DFT results

Calculations on HfNbMo2N4 in P3m1, trigonal with r2SCAN+SOC yield a DOS within ~0.4 eV of EF of 0.489 states/eV per atom. With vdW-DF2, we obtain for a Cd-on-Mg substitution (CdMg) in Mg2Sc6CO in Fm-3m, cubic (substitution level 1/6) a DOS within ~0.4 eV of EF of 0.928 states/eV per atom. With GGA-PBEsol, we obtain for a (001)-oriented slab of lead chloride (thickness: approx. 9 Å) a calculated min. direct gap of 3.642 eV. Calculations on a (110) slab of ScAg8 in I4/mmm, tetragonal (6.1 Å thick layer) with HSE yield a DOS within ~0.2 eV of EF of 0.357 states/eV per atom.